DFT results

Task: estimate the r2SCAN result for the (11-23) surface of Sr3BiO6 (#148) (Bi-terminated, with O beneath and, on the other side, O-terminated, with 2 O beneath).
Answer: averaged surface energy E_surf 0.53 J m⁻² and azimuthally averaged mean surface stress (tensile > 0) 0.5 N/m

Task: estimate the r2SCAN result for the (101) surface of ErCu2Si2 (#139) (Er-terminated, with Cu beneath and, on the other side, Cu-terminated, with Si beneath).
Answer: averaged surface energy E_surf 1.82 J m⁻² and azimuthally averaged mean surface stress (tensile > 0) 0.7 N/m

Q: What does r2SCAN+rVV10 give for the (01-120) surface of CdIn4P4Se (#160) (CdIn4P4Se-terminated, with CdIn4P4Se beneath)?
A: The averaged surface energy E_surf is 0.77 J m⁻² and the azimuthally averaged mean surface stress (tensile > 0) is 0.4 N/m.

Q: What does r2SCAN give for the (100) surface of ZrRh3B (#221) (ZrRh-terminated, with Rh2B beneath and, on the other side, Rh2B-terminated, with ZrRh beneath)?
A: The averaged surface energy E_surf is 2.24 J m⁻² and the azimuthally averaged mean surface stress (tensile > 0) is 2.7 N/m.

Task: estimate the r2SCAN result for the (101) surface of La16Ni8O33 (#82) (Ni4O4-terminated, with O and O beneath and, on the other side, O-terminated, with 3 O, O and La beneath).
Answer: averaged surface energy E_surf 1.08 J m⁻² and azimuthally averaged mean surface stress (tensile > 0) 0.7 N/m

Task: estimate the r2SCAN+U result for the (101) surface of Nd4Ni3O8 (#139) (NiO-terminated, with NiO and O beneath and, on the other side, NiO-terminated, with O beneath).
Answer: averaged surface energy E_surf 1.26 J m⁻², energy of occupied surface states above the valence band maximum 0.49 eV and azimuthally averaged mean surface stress (tensile > 0) 2.7 N/m

Task: estimate the r2SCAN result for the (001) surface of Y2ScMgO (P4/mmm) (ending in ScMg over Y2O and, on the other side, ending in Y2O over ScMg).
Answer: averaged surface energy E_surf 1.14 J m⁻² and azimuthally averaged mean surface stress (tensile > 0) 1.4 N/m

Task: estimate the r2SCAN result for the (10-1) surface of ordered Hf0.75Zr0.25O2 (#1) (terminated by 2 O, with O and Hf beneath and, on the other side, terminated by 2 O, with O and Zr beneath).
Answer: averaged surface energy E_surf 1.76 J m⁻², energy of occupied surface states above the valence band maximum 0.47 eV and azimuthally averaged mean surface stress (tensile > 0) -0.7 N/m

Q: What does r2SCAN give for the (001) surface of ScZrAl2 (#123) (Al-terminated, with Zr beneath and, on the other side, Sc-terminated, with Al beneath)?
A: The averaged surface energy E_surf is 1.79 J m⁻² and the azimuthally averaged mean surface stress (tensile > 0) is -0.1 N/m.

Q: What does r2SCAN give for the (111) surface of Ni2ZrSn (#225) (Zr-terminated, with Ni beneath and, on the other side, Ni-terminated, with Sn beneath)?
A: The averaged surface energy E_surf is 1.80 J m⁻² and the azimuthally averaged mean surface stress (tensile > 0) is 2.5 N/m.

Task: estimate the r2SCAN result for the (001) surface of Sc2Mg2PdPt2Zn (#115) (terminated by a half layer of PtZn, with ScMg beneath).
Answer: averaged surface energy E_surf 1.46 J m⁻² and azimuthally averaged mean surface stress (tensile > 0) 0.7 N/m

Q: What does r2SCAN give for the (10-11) surface of TiMoC2 (#166) (C-terminated, with Mo beneath and, on the other side, Ti-terminated, with C beneath)?
A: The averaged surface energy E_surf is 2.86 J m⁻² and the azimuthally averaged mean surface stress (tensile > 0) is -0.2 N/m.

Q: What does r2SCAN give for the (001) surface of Y5Zn4Al (P4/mmm) (ending in Zn over Y, Zn, Y, Zn, Y and Al and, on the other side, ending in Y over Zn, Y and Al)?
A: The averaged surface energy E_surf is 1.39 J m⁻² and the azimuthally averaged mean surface stress (tensile > 0) is 1.1 N/m.

Task: estimate the r2SCAN result for the (20-1) surface of YMn8Fe4 (#8) (YFe2-terminated, with 2 Mn, Mn and Mn beneath and, on the other side, terminated by 2 Mn, with Mn beneath).
Answer: averaged surface energy E_surf 1.81 J m⁻² and azimuthally averaged mean surface stress (tensile > 0) 1.0 N/m

Task: estimate the r2SCAN+U result for the (100) surface of Sr2MnZrO6 (#225) (MnZrO4-terminated, with O beneath and, on the other side, O-terminated, with 2 Sr beneath).
Answer: averaged surface energy E_surf 1.29 J m⁻² and azimuthally averaged mean surface stress (tensile > 0) 2.0 N/m

Q: What does r2SCAN give for the (110) surface of Cu2InO4 (#88) (O-terminated, with 2 Cu beneath and, on the other side, O-terminated, with In beneath)?
A: The averaged surface energy E_surf is 1.39 J m⁻² and the azimuthally averaged mean surface stress (tensile > 0) is 1.9 N/m.

Task: estimate the r2SCAN+rVV10 result for the (101) surface of AgCuZnGeTe4 (#82) (Ag-terminated, with Te and Zn beneath and, on the other side, Te-terminated, with Ge beneath).
Answer: averaged surface energy E_surf 0.53 J m⁻² and azimuthally averaged mean surface stress (tensile > 0) 0.2 N/m

Q: What does r2SCAN give for the (20-1) surface of La3Nb8O24 (#12) (O-terminated, with O and Nb2O2 beneath and, on the other side, terminated by 2 O, with Nb2O4 beneath)?
A: The averaged surface energy E_surf is 1.11 J m⁻² and the azimuthally averaged mean surface stress (tensile > 0) is 0.9 N/m.

Q: What does r2SCAN give for the (010) surface of Sr2Ru7O18 (#2) (O-terminated, with RuO, O and O beneath and, on the other side, RuO2-terminated, with O beneath)?
A: The averaged surface energy E_surf is 1.06 J m⁻² and the azimuthally averaged mean surface stress (tensile > 0) is 0.4 N/m.

Q: What does r2SCAN give for the (110) surface of pyrochlore La2Ir2O7 (terminated by 2 O, with LaIr beneath and, on the other side, LaIrO3-terminated, with 2 O beneath)?
A: The averaged surface energy E_surf is 1.22 J m⁻² and the azimuthally averaged mean surface stress (tensile > 0) is -0.9 N/m.

Task: estimate the r2SCAN result for the (001) surface of MgIr3Ga2 (#123) (Mg-terminated, with Ir beneath and, on the other side, Ir-terminated, with Ga beneath).
Answer: averaged surface energy E_surf 2.24 J m⁻² and azimuthally averaged mean surface stress (tensile > 0) 1.3 N/m

Task: estimate the r2SCAN result for the (111) surface of FeSi-type RuSi (P213) (ending in half a plane of Ru over 3 Si and, on the other side, ending in half a plane of Ru over Si).
Answer: averaged surface energy E_surf 2.47 J m⁻² and azimuthally averaged mean surface stress (tensile > 0) 2.3 N/m

Task: estimate the r2SCAN result for the (10-10) surface of YSc6Zr (#187) (terminated by 2 Sc, with YSc beneath and, on the other side, terminated by 2 Sc, with ScZr beneath).
Answer: averaged surface energy E_surf 1.29 J m⁻² and azimuthally averaged mean surface stress (tensile > 0) 0.3 N/m

Task: estimate the r2SCAN result for the (111) surface of C15 NpOs2 (terminated by a half layer of Np, with Os beneath and, on the other side, terminated by a half layer of Np, with 3 Os beneath).
Answer: averaged surface energy E_surf 2.32 J m⁻² and azimuthally averaged mean surface stress (tensile > 0) 4.0 N/m